RuO₃* dissociation to RuO₂* + O* on I/Ru(0001) with 5.9 I atoms/nm², slab cell with a surface area of 1.02 nm² by harmonic transition-state theory on optB88-vdW//rev-vdW-DF2 (remark: the same calculation in rev-vdW-DF2 missed its lab check on clean surfaces' barriers; the saddle has no imaginary mode on a rigid slab) -> log10 of the forward rate constant in s⁻¹ (200 °C) 11.6, log10 of the forward rate constant in s⁻¹ (300 °C) 11.7, log10 of the forward rate constant in s⁻¹ (400 °C) 11.8, log10 of the backward rate constant in s⁻¹ (300 °C, per site at unit coverages) 2.7
bond scission of adsorbed CHNH that gives HCN* and H* on molybdenum (321) by harmonic transition-state theory on rev-vdW-DF2 (remark: this method missed its lab check on barriers) -> log10 of the forward rate constant in s⁻¹ (200 °C) 3.1, log10 of the forward rate constant in s⁻¹ (300 °C) 4.9, log10 of the forward rate constant in s⁻¹ (400 °C) 6.2, log10 of the backward rate constant in s⁻¹ (300 °C, per site at unit coverages) -3.1